Simulation summary

MnZn13 (space group C2/m) by r2SCAN meta-GGA (remark: metallic, and in good metals electrons carry most of the heat) → bulk over shear modulus 2.54, longitudinal sound speed 4.15 km/s, transverse sound speed 2.11 km/s, mean sound speed 2.36 km/s, Debye temperature 289 K, minimum lattice thermal conductivity 0.79 W/(m K)
monoclinic NiMnO2F2 (space group P2/c) by r2SCAN+U → bulk over shear modulus 2.02, longitudinal sound speed 7.15 km/s, transverse sound speed 3.91 km/s, mean sound speed 4.36 km/s, Debye temperature 600 K, minimum lattice thermal conductivity 1.8 W/(m K)
monoclinic W2NiP3 (space group C2/m) by r2SCAN meta-GGA (remark: metallic, and in good metals electrons carry most of the heat) → bulk over shear modulus 1.92, longitudinal sound speed 5.97 km/s, transverse sound speed 3.31 km/s, mean sound speed 3.69 km/s, Debye temperature 456 K, minimum lattice thermal conductivity 1.2 W/(m K)
tetragonal Li2BeGeSe4 (space group I-4) by r2SCAN meta-GGA → bulk over shear modulus 1.97, longitudinal sound speed 4.24 km/s, transverse sound speed 2.33 km/s, mean sound speed 2.60 km/s, Debye temperature 277 K, minimum lattice thermal conductivity 0.64 W/(m K)
orthorhombic Cs2Mn3Te4 (space group Ibam) by r2SCAN+rVV10 → bulk over shear modulus 1.67, longitudinal sound speed 2.82 km/s, transverse sound speed 1.62 km/s, mean sound speed 1.80 km/s, Debye temperature 165 K, minimum lattice thermal conductivity 0.32 W/(m K)
CuNiIrS4 (space group Imma) by r2SCAN meta-GGA (remark: metallic, and in good metals electrons carry most of the heat) → bulk over shear modulus 2.36, longitudinal sound speed 5.35 km/s, transverse sound speed 2.78 km/s, mean sound speed 3.12 km/s, Debye temperature 366 K, minimum lattice thermal conductivity 0.94 W/(m K)
monoclinic YScC (space group P21/m) by r2SCAN+rVV10 (remark: metallic, and in good metals electrons carry most of the heat) → bulk over shear modulus 2.06, longitudinal sound speed 5.44 km/s, transverse sound speed 2.96 km/s, mean sound speed 3.30 km/s, Debye temperature 359 K, minimum lattice thermal conductivity 0.85 W/(m K)
tetragonal SrCrRhP2 (space group I-4m2) by r2SCAN meta-GGA (remark: metallic, and in good metals electrons carry most of the heat) → bulk over shear modulus 1.92, longitudinal sound speed 5.06 km/s, transverse sound speed 2.80 km/s, mean sound speed 3.12 km/s, Debye temperature 352 K, minimum lattice thermal conductivity 0.85 W/(m K)
La2InBi5 (space group Cmmm) by r2SCAN+rVV10 (remark: metallic, and in good metals electrons carry most of the heat) → bulk over shear modulus 4.04, longitudinal sound speed 2.77 km/s, transverse sound speed 1.19 km/s, mean sound speed 1.35 km/s, Debye temperature 129 K, minimum lattice thermal conductivity 0.30 W/(m K)
Dy4Ni2InGe4 (space group C2/m) by r2SCAN meta-GGA (remark: metallic, and in good metals electrons carry most of the heat) → bulk over shear modulus 1.57, longitudinal sound speed 4.47 km/s, transverse sound speed 2.62 km/s, mean sound speed 2.91 km/s, Debye temperature 321 K, minimum lattice thermal conductivity 0.74 W/(m K)
cubic DyH2 by r2SCAN meta-GGA (remark: metallic, and in good metals electrons carry most of the heat) → bulk over shear modulus 1.51, longitudinal sound speed 4.62 km/s, transverse sound speed 2.74 km/s, mean sound speed 3.04 km/s, Debye temperature 399 K, minimum lattice thermal conductivity 1.1 W/(m K)
monoclinic InGa2AlS6 (space group C2/c) by r2SCAN meta-GGA → bulk over shear modulus 2.15, longitudinal sound speed 5.64 km/s, transverse sound speed 3.03 km/s, mean sound speed 3.38 km/s, Debye temperature 368 K, minimum lattice thermal conductivity 0.87 W/(m K)